crystal & case & theory & remark & result \\
\hline
non-crystalline HfO$_{2}$ with 6.7 surface OH groups per square nanometer & reaction O-H* + MoO2Cl2 → O-MoO2Cl* + HCl at a full inhibitor layer of bis(dimethylamino)dimethylsilane (bound by SiMe2(NMe2)2 + H* → SiC4H12N* + C2H7N; 1.7 per nm²), 1.19 nm² cell, gas at 10 Pa & transition-state theory on rev-vdW-DF2//r2SCAN+rVV10 & not checked against measurements; a structure isn't fully relaxed; from a constrained structure, not a true saddle; one patch of a glass that a learned potential made; with estimated vibrations & log10(net TOF / s⁻¹) at 250 °C, without competing reactions 4.1; log10(net TOF / s⁻¹) at 400 °C, without competing reactions 3.5; log10(net TOF / s⁻¹) at 550 °C, without competing reactions 2.8 \\
bare TiN(100) & reaction [C7H8N]* + MoCl5 → Cl* + [C7H8N]MoCl4* at a full inhibitor layer of p-toluidine (bound by toluidine → C7H8N* + ½ H2; 5.6 per nm²), less one molecule per cell,, 1.78 nm² cell, gas at 10 Pa & transition-state theory on rev-vdW-DF2//r2SCAN+rVV10 & not checked against measurements; each molecule is taken to wait as the bound ion; from a constrained structure, not a true saddle; in the adsorbed product the ligand only bridges to the surface; the adsorbed precursor is ionized, so this holds only at about one per cell; the product can fall back, so it assumes a further step that takes 1 s; the top may be a constrained point on the way into the layer; the top of the way in, as none of the reaction's own was located; with estimated vibrations & log10(net TOF / s⁻¹) at 250 °C, without competing reactions -13.7; log10(net TOF / s⁻¹) at 400 °C, without competing reactions -12.7; log10(net TOF / s⁻¹) at 550 °C, without competing reactions -13.1 \\
bare W(110) surface & reaction Y(MeCp)3 → C18H20Y* + H* (by C-H scission; Y(MeCp)3 = tris(methylcyclopentadienyl)yttrium) at a full inhibitor layer of (dimethylamino)trimethylsilane (bound by SiMe3(NMe2) → SiC5H14N* + ½ H2; 2.0 per nm²), 1.48 nm² cell, gas at 10 Pa & transition-state theory on rev-vdW-DF2//r2SCAN+rVV10 & not checked against measurements; assumes that the H is carried off; the inhibitors move aside, over an unknown barrier; with estimated vibrations & log10(net TOF / s⁻¹) at 150 °C, without competing reactions -8.7; log10(net TOF / s⁻¹) at 250 °C, without competing reactions -7.6; log10(net TOF / s⁻¹) at 350 °C, without competing reactions -6.8 \\
amorphous Al2O3 with 7.2 OH per nm² & reaction O-H* + InMe3 → O-InMe2* + CH4 (InMe3 = trimethylindium) at a full inhibitor layer of (dimethylamino)trimethylsilane (bound by SiMe3(NMe2) + H* → SiC3H9* + C2H7N; 2.7 per nm²), less one molecule per cell,, 1.11 nm² cell, gas at 10 Pa & transition-state theory on rev-vdW-DF2//r2SCAN+rVV10 & not checked against measurements; one patch of a glass that a learned potential made; the slab has a lower form; with estimated vibrations & log10(net TOF / s⁻¹) at 150 °C, without competing reactions 0.8; log10(net TOF / s⁻¹) at 250 °C, without competing reactions 0.1; log10(net TOF / s⁻¹) at 350 °C, without competing reactions -0.3 \\
bare Cu(111) surface & reaction RuO4 → RuO3* + O* at a full inhibitor layer of butyl(dimethylamino)dimethylsilane (bound by SiMe2(nBu)(NMe2) → SiC8H20N* + ½ H2; 1.3 per nm²), less one molecule per cell,, 1.48 nm² cell, gas at 10 Pa & transition-state theory on rev-vdW-DF2//r2SCAN+rVV10 & not checked against measurements; the product can fall back, so it assumes a further step that takes 1 s; with estimated vibrations & log10(net TOF / s⁻¹) at 150 °C, without competing reactions -4.5; log10(net TOF / s⁻¹) at 250 °C, without competing reactions -3.5; log10(net TOF / s⁻¹) at 350 °C, without competing reactions -2.8 \\
bare Ru(0001) surface & reaction [C6H4FN]H* + Ru(EtCp)2 → [C6H4FN]Ru(EtCp)* + EtCpH (Ru(EtCp)2 = bis(ethylcyclopentadienyl)ruthenium) at a full inhibitor layer of FC6H4NH2 (bound by FC6H4NH2 → C6H5NF* + ½ H2; 2.5 per nm²), 1.57 nm² cell, gas at 10 Pa & transition-state theory on r2SCAN+rVV10 & not checked against measurements; with estimated vibrations & log10(net TOF / s⁻¹) at 150 °C, without competing reactions -22.3; log10(net TOF / s⁻¹) at 250 °C, without competing reactions -18.3; log10(net TOF / s⁻¹) at 350 °C, without competing reactions -15.6 \\
amorphous SiO2 with 4.1 OH per nm² & reaction O-H* + Si(NCO)4 → O-Si(NCO)3* + HNCO at a full inhibitor layer of (dimethylamino)trimethylsilane (bound by SiMe3(NMe2) + H* → SiC3H9* + C2H7N; 2.8 per nm²), less one molecule per cell,, 1.45 nm² cell, gas at 10 Pa & transition-state theory on HSE06-D3(BJ)//r2SCAN+rVV10 & not checked against measurements; one patch of a glass that a learned potential made; the slab has a lower form; with estimated vibrations & log10(net TOF / s⁻¹) at 150 °C, without competing reactions -11.3; log10(net TOF / s⁻¹) at 250 °C, without competing reactions -9.6; log10(net TOF / s⁻¹) at 350 °C, without competing reactions -8.5 \\